Calculated properties

At the PBEsol level, the (010) surface of Li<sub>2</sub>RuSb<sub>2</sub> (No. 63) (21.0 Å film) shows an electronic DOS in a window of about ±0.2 eV centered on the Fermi energy of 0.424 states/eV per atom.
At the PET-MAD-S 1.6 (machine-learned potential) level, the (11-20) surface of PdAuSn<sub>2</sub> (No. 164) (6.2 Å film) shows an E<sub>surf</sub> of 0.88 J/m^2.
At the LDA level, the (001) surface of GaAl<sub>2</sub> (No. 15) (11.5 Å film) shows a WF of 4.26 eV.
At the PBEsol level, Lu<sub>La</sub> in anti-ThCr2Si2-type La<sub>2</sub>BiO<sub>2</sub> (25% Lu) shows an electronic DOS in a window of about ±0.4 eV centered on the Fermi energy of 0.151 states/eV per atom.
At the PBE level, the (11-20) surface of hcp Rh (P63/mmc) (8.2 Å film) shows a nearest-neighbor distance averaged over all atoms of 2.592 angstrom, a slab thickness between the outermost nuclei of 6.527 angstrom and a shortest nearest-neighbor distance of 2.571 angstrom.
At the RPBE level, neutral Vac<sub>Ge</sub> (site 4 of 5) in ordered Ge<sub>0.875</sub>Si<sub>0.125</sub> (No. 12) (32-atom cell, Ge-rich) (remark: doubtful: it includes the strain energy of another functional's geometry) shows a defect formation enthalpy ΔH<sub>f</sub> of 1.69 eV.
At the PBE level, the (11-20) surface of ZrNbN2 (P-6m2) (9.2 Å film) shows a nearest-neighbor distance averaged over all atoms of 2.149 angstrom, a slab thickness between the outermost nuclei of 7.718 angstrom and a shortest nearest-neighbor distance of 2.027 angstrom.
At the PW91 level, a neutral Ge vacancy (site 3 of 3) in SiGe3N4O2 (P1) (30-atom cell) shows a max. atomic spin moment m<sub>s</sub> of 0.948 μ_B.
According to PET-OMat-S (machine-learned potential), ordered Hg<sub>0.5</sub>Zn<sub>0.5</sub>S (No. 156) has an E<sub>f</sub> of -0.43 eV per atom.
According to PBEsol, P<sub>As</sub> (site 2 of 2) in Ga<sub>5</sub>As<sub>4</sub>Bi (No. 8) (1 in 12) (remark: doubtful) has a substitutional energy of -0.08 eV.
At the r2SCAN level, the (110) surface of SnHfO4 (I41md) (9.7 Å film) shows an E<sub>surf</sub> of 1.52 J/m^2.
According to PET-OMat-S (machine-learned potential), ordered Ga<sub>0.6</sub>Al<sub>0.4</sub>P<sub>0.2</sub>As<sub>0.8</sub> (No. 8) has a polycrystalline shear modulus in the Voigt-Reuss-Hill approximation of 40.66 GPa, a modulus of elasticity (Hill average) of 101.0 GPa, a Poisson's ratio (Hill) of 0.242, a H<sub>V</sub> (empirical estimate) of 6.140 GPa, a longitudinal sound speed in the polycrystalline material of 5.293 km s⁻¹ and a transverse sound velocity v<sub>t</sub> of the polycrystalline aggregate of 3.086 km s⁻¹.
At the PBEsol level, neutral Vac<sub>Se</sub> (site 3 of 5) in Pb<sub>5</sub>Sn<sub>3</sub>Se<sub>8</sub> (No. 10) (32-atom cell) shows a theoretical energy of the lowest unoccupied state relative to the highest occupied state of 0.000 eV.
According to PET-OMat-S+D3(BJ) (machine-learned potential), In<sub>4</sub>Ga<sub>2</sub>Se<sub>3</sub>S<sub>3</sub> (No. 8) has a polycrystalline shear modulus in the Voigt-Reuss-Hill approximation of 14.63 GPa, a modulus of elasticity (Hill average) of 37.12 GPa and a Poisson's ratio (Hill) of 0.269.
At the PBEsol level, a neutral Al-on-Sb antisite in InAlNSb (P3m1) (36-atom cell, from the pure elements) shows a defect formation enthalpy ΔH<sub>f</sub> of 0.79 eV.
At the rigid-ion Morse (force field) level, ordered Ni<sub>2</sub>Si<sub>0.5</sub>Ge<sub>0.5</sub>O<sub>4</sub> (No. 216) shows a transverse sound velocity v<sub>t</sub> of the polycrystalline aggregate of 4.181 km s⁻¹ and an elastic Debye temperature θ<sub>D</sub> of 647.9 K.
According to PBEsol, InAl3O6 (R3) has a polycrystalline shear modulus in the Voigt-Reuss-Hill approximation of 116.0 GPa, a modulus of elasticity (Hill average) of 294.6 GPa, an elastic modulus C<sub>11</sub> of 406.4 GPa, an elastic modulus C<sub>12</sub> of 160.4 GPa, an elastic modulus C<sub>13</sub> of 111.2 GPa and an elastic modulus C<sub>33</sub> of 355.3 GPa.
At the PBEsol level, the (110) surface of chalcopyrite-type zinc tin antimonide (6.7 Å film) shows an E<sub>surf</sub> of 0.55 J/m^2.
At the MEAM (force field) level, the (110) surface of titanium nitride (4.5 Å film) shows an E<sub>surf</sub> of 2.64 J/m^2.
According to PBEsol, the (001) surface of galena (PbS) (Fm-3m) (14.7 Å film) has an E<sub>surf</sub> of 0.27 J/m^2.
At the PBE+D3(BJ) level, a two-dimensional (2D) nanosheet of ZrSnSe<sub>4</sub> (No. 12) (2 layers) shows an energy of cleavage of 0.41 J/m^2.
At the PW91 level, the (001) surface of Ni<sub>3</sub>Sn<sub>4</sub> (No. 12) (5.1 Å film) shows an electronic DOS in a window of about ±0.2 eV centered on the Fermi energy of 0.748 states/eV per atom.
According to PBE, the (0001) surface of 4H hexagonal silver (4.8 Å film) has a WF of 4.57 eV. Experiment gives Ag (Fm-3m) a work function of 4.3 eV (bulk).
At the SCAN level, Ge<sub>Si</sub> (site 1 of 2) in ordered Hf<sub>0.5</sub>Zr<sub>0.5</sub>SiO<sub>4</sub> (No. 119) (1 in 6) (remark: doubtful: it includes the strain energy of another functional's geometry) shows a substitutional energy of 4.13 eV.
According to r2SCAN, the (11-20) surface of dicalcium nitride (No. 166) (8.9 Å film) has a nearest-neighbor distance averaged over all atoms of 2.287 angstrom, a slab thickness between the outermost nuclei of 7.116 angstrom and a shortest nearest-neighbor distance of 2.202 angstrom.
At the PBE level, the (010) surface of PdNiSi2 (P21/m) (5.1 Å film) shows an E<sub>surf</sub> of 1.46 J/m^2.
At the LDA level, the (10-10) surface of PtCuSn<sub>2</sub> (No. 164) (14.1 Å film) shows a nearest-neighbor distance averaged over all atoms of 2.611 angstrom, a slab thickness between the outermost nuclei of 12.74 angstrom and a shortest nearest-neighbor distance of 2.560 angstrom.
At the PW91 level, a neutral Mn vacancy in L12 MnPt3 (Pm-3m) (32-atom cell) shows an electronic DOS in a window of about ±0.4 eV centered on the Fermi energy of 0.888 states/eV per atom, a spin polarization near the Fermi level of 23.82 %, a total spin magnetic moment of the cell of 28.77 μ_B and a max. atomic spin moment m<sub>s</sub> of 3.861 μ_B.
At the revTPSS level, W<sub>Ta</sub> in TaMoSe<sub>4</sub> (No. 187) (1 in 4) (remark: doubtful) shows an electronic DOS in a window of about ±0.4 eV centered on the Fermi energy of 0.300 states/eV per atom.
At the r2SCAN level, Ti2GeNiSi2 (C2) shows an electronic DOS in a window of about ±0.4 eV centered on the Fermi energy of 0.752 states/eV per atom.
According to PBEsol, the (101) surface of La<sub>2</sub>Pd<sub>2</sub>Cd (No. 127) (7.0 Å film) has an electronic DOS in a window of about ±0.2 eV centered on the Fermi energy of 0.883 states/eV per atom.
At the RPBE level, NbMnP (No. 62) shows a net magnetic moment μ of 0.38 μ_B/atom.